DFT results

With PBEsol, we obtain for Co$_{3}$PdSi$_{4}$ [#146] (external pressure of 16 GPa) a change in volume of -5.987 %.

With PBE+D3(BJ), we obtain for BiSbSeTe2 [R3m] (at 1.5 GPa) a change in volume of -3.333 %.

With PBE, we obtain for Ti$_{2}$NbAlC$_{2}$ [#156] (external pressure of 9 GPa) a change in volume of -4.715 %.

With rev-vdW-DF2, we obtain for PbGe$_{2}$SnTe$_{5}$ [#156] (external pressure of 2 GPa) a change in volume of -4.803 %.

With r2SCAN, we obtain for Hf$_{3}$Nb$_{2}$C$_{5}$ [#166] (external pressure of 5 GPa) a change in volume of -1.756 %.

Calculations on Ba$_{3}$TiO$_{5}$ [#140] (external pressure of 8 GPa) with PBE yield a change in volume of -9.195 %.

Calculations on CdSnO$_{2}$ [#129] (external pressure of 2 GPa) with rev-vdW-DF2 yield a change in volume of -4.930 %.

Calculations on Li$_{2}$Mn$_{3}$GaO$_{8}$ [#166] (external pressure of 16 GPa) with r2SCAN yield a change in volume of -8.288 %.

Calculations on K2NaBiF6 [P4/mmm] (external pressure of 1.5 GPa) with PBEsol yield a change in volume of -4.089 %.

Calculations on ordered Si$_{0.5}$Sn$_{0.5}$ [#186] (external pressure of 2 GPa) with PBEsol yield a change in volume of -2.950 %.

With PBEsol, we obtain for TaNiSi$_{2}$ [#139] (external pressure of 2.5 GPa) a change in volume of -1.220 %.

Calculations on ordered Al$_{0.5}$Ga$_{0.5}$ [#123] (external pressure of 2 GPa) with PBE yield a change in volume of -2.859 %.

With PBE, we obtain for Sn3Ge3Si2 [P3m1] (at 1.5 GPa) a change in volume of -2.788 %.

With PBEsol, we obtain for CdCoO$_{3}$ [#123] (external pressure of 8 GPa) a change in volume of -4.132 %.

With r2SCAN, we obtain for TlBiS$_{2}$ (thallium bismuth sulfide) [#166] (external pressure of 1 GPa) a change in volume of -2.067 %.

Calculations on TiTaRu$_{2}$ [#123] (external pressure of 4 GPa) with PBEsol yield a change in volume of -1.524 %.

Calculations on ordered Ga$_{0.25}$Al$_{0.75}$Sb [#115] (external pressure of 2 GPa) with LDA yield a change in volume of -3.228 %.

Calculations on FeCo$_{9}$ [#187] (external pressure of 3 GPa) with PBE yield a change in volume of -1.420 %.

Calculations on tetragonal zirconium trialuminide (external pressure of 4 GPa) with r2SCAN yield a change in volume of -3.326 %.

Calculations on TaSnPtS$_{6}$ [#156] (external pressure of 1 GPa) with rev-vdW-DF2 yield a change in volume of -2.721 %.

Calculations on ordered Rb$_{0.5}$Li$_{0.5}$Au [#123] (external pressure of 4 GPa) with PBEsol yield a change in volume of -9.992 %.

With r2SCAN, we obtain for ordered Sn$_{0.5}$Ge$_{0.5}$O$_{2}$ [#150] (external pressure of 0.5 GPa) a change in volume of -1.469 %.

Calculations on Ge4S2SeTe [I-4m2] (at 2 GPa) with PBE yield a change in volume of -3.206 %.

Calculations on ordered Ta$_{0.5}$Nb$_{0.5}$Ru [#99] (external pressure of 2 GPa) with PBEsol yield a change in volume of -0.790 %.